{"compound": "Ru (0001), bare", "system": "reaction HfCl4 → HfCl3* + Cl* at a full inhibitor layer of 1-octanethiol (bound by OctSH → C8H17S* + ½ H2; 5.7 per nm²), 1.57 nm² cell", "method": "optB88-vdW//r²SCAN+rVV10", "remark": "not checked against measurements; the top may be a constrained point on the way into the layer", "ETS − E(separated reactants) [eV]": 2.90, "ΔETS, inhibited minus uninhibited surface, each at its best site [eV]": 5.14}
{"compound": "a-HfO2 with an OH site density of 6.7 sites/nm²", "system": "reaction Hf(NMe2)4 → HfC8H24N4(H)* (in which the surface's O-H bond parts, with what it took from the surface in brackets; Hf(NMe2)4 = tetrakis(dimethylamido)hafnium) at a full inhibitor layer of imidazole (bound by imidazole + OH* → C3H3N2* + H2O; 3.3 per nm²), 1.19 nm² cell", "method": "r²SCAN+rVV10", "remark": "not checked against measurements; from a constrained structure, not a true saddle; one patch of a glass that a learned potential made; the true top may be higher", "ETS − E(separated reactants) [eV]": -1.16}